formula & system & functional & remark & E$_C$ − E$_{vac}$,top at 0.53 of the Γ→K path [eV] & contribution of layer 1 from the bottom to the conduction band minimum [%] & contribution of layer 2 from the bottom to the conduction band minimum [%] & contribution of layer 3 from the bottom to the conduction band minimum [%] & contribution of layer 4 from the bottom to the conduction band minimum [%] & contribution of layer 5 from the bottom to the conduction band minimum [%] \\
\hline
5-layer stack of WS2 in AbA BcB CaC BcB CbC stacking & stacking listed bottom to top, anions in uppercase & rev-vdW-DF2 with spin-orbit coupling & not checked against measurements & -4.376 & 22 & 30 & 22 & 21 & 4 \\